grain boundary diffusion of Li along the Σ5 (210)[001] symmetric tilt grain boundary in fcc Rh by PBEsol (remark: the same calculation in r2SCAN missed its lab check) -> activation enthalpy of diffusion in the [001] direction, including any defect formation enthalpy 1.53 eV, activation enthalpy of diffusion in the [1-20] direction, including any defect formation enthalpy 2.01 eV, minimum activation energy over directions, referenced to bulk diffusion -2.25 eV, Qgb,min − Q_bulk + E_seg -2.59 eV
Ta diffusion along the Σ5 (210)[001] symmetric tilt grain boundary in fcc Cu by PBEsol (remark: the same calculation in r2SCAN missed its lab check) -> activation enthalpy of diffusion in the [1-20] direction, including any defect formation enthalpy 1.79 eV
oxygen diffusing along a symmetric Σ3 (111)[1-10] tilt grain boundary in BCC molybdenum by r²SCAN (remark: this method missed its lab check) -> activation enthalpy of diffusion in the [1-10] direction, including any defect formation enthalpy 1.64 eV, activation enthalpy of diffusion in the [11-2] direction, including any defect formation enthalpy 1.65 eV